Calculated properties

BaSn2Bi (Cm)
functional: G₀W₀@r2SCAN
G0W0/r2SCAN relative band narrowing at E_F: 1 %
occupied bandwidth from G₀W₀ on top of r²SCAN: 4.40 eV
G_0W_0(r²SCAN) QP spectral weight Z at the Fermi energy: 0.733

Hf₃Se₂ (No. 139)
functional: G₀W₀@r2SCAN
G0W0/r2SCAN relative band narrowing at E_F: 2 %
occupied bandwidth from G₀W₀ on top of r²SCAN: 7.30 eV
G_0W_0(r²SCAN) QP spectral weight Z at the Fermi energy: 0.688

Ca3YTi4O12 (Im-3m)
functional: G₀W₀@r2SCAN
G0W0/r2SCAN relative band narrowing at E_F: 9 %
occupied bandwidth from G₀W₀ on top of r²SCAN: 0.34 eV
G_0W_0(r²SCAN) QP spectral weight Z at the Fermi energy: 0.581

Sn₂TlTe₃ (No. 164)
functional: G₀W₀@r2SCAN
G0W0/r2SCAN relative band narrowing at E_F: 0.00 %
occupied bandwidth from G₀W₀ on top of r²SCAN: 7.83 eV
G_0W_0(r²SCAN) QP spectral weight Z at the Fermi energy: 0.736

Ba₅SiI₄ (No. 87)
functional: G₀W₀@r2SCAN
G0W0/r2SCAN relative band narrowing at E_F: 1 %
occupied bandwidth from G₀W₀ on top of r²SCAN: 1.71 eV
G_0W_0(r²SCAN) QP spectral weight Z at the Fermi energy: 0.648

TaHfSe₄ (No. 12)
functional: G₀W₀@r2SCAN
G0W0/r2SCAN relative band narrowing at E_F: -3 %
occupied bandwidth from G₀W₀ on top of r²SCAN: 6.60 eV
G_0W_0(r²SCAN) QP spectral weight Z at the Fermi energy: 0.684

SrNb4O6 (P4/mmm)
functional: G₀W₀@r2SCAN
G0W0/r2SCAN relative band narrowing at E_F: -2 %
occupied bandwidth from G₀W₀ on top of r²SCAN: 9.32 eV
G_0W_0(r²SCAN) QP spectral weight Z at the Fermi energy: 0.668

Ba₄OF₃ (No. 166)
functional: G₀W₀@r2SCAN
G0W0/r2SCAN relative band narrowing at E_F: 8 %
occupied bandwidth from G₀W₀ on top of r²SCAN: 1.41 eV
G_0W_0(r²SCAN) QP spectral weight Z at the Fermi energy: 0.638

Nb3Mo3SnGe (R3)
functional: G₀W₀@r2SCAN
G0W0/r2SCAN relative band narrowing at E_F: 0.00 %
occupied bandwidth from G₀W₀ on top of r²SCAN: 5.79 eV
G_0W_0(r²SCAN) QP spectral weight Z at the Fermi energy: 0.724

Hg2SeS (P-4m2)
functional: G₀W₀@r2SCAN
G0W0/r2SCAN relative band narrowing at E_F: -14 %
occupied bandwidth from G₀W₀ on top of r²SCAN: 7.77 eV
G_0W_0(r²SCAN) QP spectral weight Z at the Fermi energy: 0.677

Nb₄BaO₆ (No. 123)
functional: G₀W₀@r2SCAN
G0W0/r2SCAN relative band narrowing at E_F: -1 %
occupied bandwidth from G₀W₀ on top of r²SCAN: 8.91 eV
G_0W_0(r²SCAN) QP spectral weight Z at the Fermi energy: 0.657

Pb₄NaS₅ (No. 87)
functional: G₀W₀@r2SCAN
G0W0/r2SCAN relative band narrowing at E_F: -2 %
occupied bandwidth from G₀W₀ on top of r²SCAN: 4.85 eV
G_0W_0(r²SCAN) QP spectral weight Z at the Fermi energy: 0.676

Nb₄BaO₅F (No. 123)
functional: G₀W₀@r2SCAN
G0W0/r2SCAN relative band narrowing at E_F: -1 %
occupied bandwidth from G₀W₀ on top of r²SCAN: 9.93 eV
G_0W_0(r²SCAN) QP spectral weight Z at the Fermi energy: 0.66

Nb₄KO₆ (No. 123)
functional: G₀W₀@r2SCAN
G0W0/r2SCAN relative band narrowing at E_F: -1 %
occupied bandwidth from G₀W₀ on top of r²SCAN: 8.85 eV
G_0W_0(r²SCAN) QP spectral weight Z at the Fermi energy: 0.667

Sr₄Se₃ (No. 166)
functional: G₀W₀@r2SCAN
G0W0/r2SCAN relative band narrowing at E_F: -8 %
occupied bandwidth from G₀W₀ on top of r²SCAN: 1.95 eV
G_0W_0(r²SCAN) QP spectral weight Z at the Fermi energy: 0.616

Tl₂Sb₃Te₆ (No. 12)
functional: G₀W₀@r2SCAN
G0W0/r2SCAN relative band narrowing at E_F: 0.00 %
occupied bandwidth from G₀W₀ on top of r²SCAN: 6.23 eV
G_0W_0(r²SCAN) QP spectral weight Z at the Fermi energy: 0.715